- orthorhombic Sb1 Sc3 Te2 (Immm), neutral scandium vacancy (V_Sc): r2SCAN+rVV10 change of the net moment by a vacancy 0.00 μB
- In2Ti5N3 (R-3m): r2SCAN formation energy -1.35 eV per atom
- Nb5S2 (I4/mmm): r2SCAN+rVV10 surface energy of the lowest termination of the easiest face 0.36 J/m², work function of the lowest termination of the easiest face 4.22 eV
- Na3Au2Sn (Fmm2): r2SCAN shear modulus 11 GPa, Young's modulus 29 GPa
- PaZr2 (Cmcm): r2SCAN+rVV10 volume 23.4 Å³ per atom
- stannite Cu2BeSnS4: an optimally tuned hybrid with spin-orbit coupling computed band gap 1.28 eV
- weberite-type Ag2NiCrF7: r2SCAN+U, with faces that a learned potential relaxed and DFT didn't formation energy of a 5 nm particle, from slabs that a learned potential relaxed and DFT didn't -2.112 eV per atom
- Hg4BeSe5 (I-4): r2SCAN density 7.59 g/cm³, energy above competing phases 25 meV/atom, cohesive energy 2.20 eV/atom
- tetragonal B1 Mg2 Pt6 (P4/mmm), sodium at an interstitial site (Na_i): r2SCAN binding energy of one added Na atom -1.98 eV, voltage for one added Na atom -1.98 V, volume that one added Na atom takes up 17.6 Å³, change of the cell's net moment with one Na atom added 0.00 μB
- orthorhombic Fe1 Si2 Zr1 (Cmce): r2SCAN largest atomic moment 1.96 μB, magnetisation 0.01 T, size of the spin polarisation at Fermi level 0.00 %, lead of parallel spins over the best other order -8 meV per magnetic atom
- β-HfF4: G0W0 from r2SCAN computed excess of the least direct gap over the band gap by G0W0, before the exciton 0.11 eV
- tetragonal Cr2 Ga1 (I4/mmm): r2SCAN largest atomic moment 2.63 μB, magnetisation 0.00 T, size of the spin polarisation at Fermi level 0.00 %, lead of parallel spins over the best other order -309 meV per magnetic atom